DFT results

DFT-HSE06 gives ZnSbAs [No. 156] (-4.5% biaxial strain parallel to (0001), zero out-of-plane strain) a N(E) within ~0.2 eV of E_F of 0.271 states/eV per atom and a mean magnitude of the group velocity on the Fermi surface of 11.58 10⁵ m/s.
DFT-r2SCAN gives Ag₂MgSiSeTe₃ [No. 8] a mean atomic volume of 30 A^3/atom.